DFT results

1. NbFeRuAl (space group F-43m): DFT-r2SCAN bulk over shear modulus 1.73, longitudinal sound speed 7.04 km/s, transverse sound speed 4.02 km/s, mean sound speed 4.47 km/s, Debye temperature 556 K, minimum lattice thermal conductivity 1.5 W/(m K)
2. Rb2MnP2S6 (space group P21/c): DFT-HSE06 calculated least direct gap 3.44 eV
3. MgPt (space group P4/mmm): DFT-r2SCAN elastic constant (C11) 244 GPa, elastic constant (C12) 70.0 GPa, elastic constant (C13) 113 GPa, elastic constant (C33) 168 GPa, elastic constant (C44) 86.4 GPa, elastic constant (C66) 63.9 GPa
4. La3RuC4 (space group C2/m): DFT-r2SCAN field gradient Vzz (Ru) -22.2 ×10²¹ V/m², field gradient's asymmetry (Ru) 0.04, quadrupole coupling size (Ru) 246 MHz, highest NQR line (Ru) 73.9 MHz
5. K3TlNp2O9 (space group P-3m1): DFT-r2SCAN energy above hull 24 meV/atom, cohesive energy 5.03 eV/atom, density 6.78 g/cm³, formation energy with spin-orbit coupling -2.466 eV/atom
6. Pt7CuBi2Sb2 (space group I4/mmm): DFT-r2SCAN elastic constant (C11) 171 GPa, elastic constant (C12) 103 GPa, elastic constant (C13) 98.4 GPa, elastic constant (C33) 206 GPa, elastic constant (C44) 31.9 GPa, elastic constant (C66) 65.8 GPa
7. Sr3ZnPtO6 (space group R-3c): DFT-r2SCAN calculated least direct gap with spin-orbit coupling 3.07 eV
8. UO2F2 (space group R-3m): r2SCAN+rVV10 field gradient Vzz (U) 91.5 ×10²¹ V/m², field gradient's asymmetry (U) 0.00, field gradient Vzz (O) -0.39 ×10²¹ V/m², field gradient's asymmetry (O) 0.00, quadrupole coupling size (O) 0.238 MHz, highest NQR line (O) 0.072 MHz